Computed values

Crystal & Space group & Case & Theory & Remark & Result \\
\hline
Ge & - & substitutional iodine atom, each chemical potential set to the energy per atom of the pure element & rev-vdW-DF2 with HSE06 band edges & an unsure finite-size correction; not checked against measurements & formation energy for E_F in the middle of the band gap 3.21 eV; favoured charge state with the Fermi energy at the middle of the band gap 1 e \\
thermal ALD of Rh on Rh(111) using RhCl3 and (CH3)3CNH2 & - & doses: 10 Pa for 2 s then 100 Pa for 10 s, with 5 s purges & a mean-field microkinetic model on optB88-vdW//rev-vdW-DF2 (worse than guessing on published processes) & this model missed its lab check; no growth of Rh; that may be false, as this functional puts deposition too far uphill & net GPC (Rh, 100 °C) 0.00 atoms/nm²; net GPC (Rh, 200 °C) 0.020 atoms/nm² \\
monoclinic ZrO2 & #14 & mercury substituting for zirconium, total spin moment of 1 μB in the +1 charge state and 0 μB in the 0 charge state, with a metastable structure in the +1 charge state & DD-r²SCAN & - & ΔQ (+1/0) 2.55 amu^½ Å; maximum ionic displacement between the +1 and 0 charge states 0.17 Å \\
vacancy-compensated Ca-doped ZrO2 in the antipolar Pbca structure, 3.12% Ca on cation sites, 1.56% V_O on O sites & - & in-plane lattice fixed to the polar phase's (111) plane at +2% biaxial strain, most stable orientation of this phase, one Zr31CaO63 special quasirandom structure & r²SCAN & not checked against measurements & theoretical energy band gap (counting any defect levels) 4.14 eV \\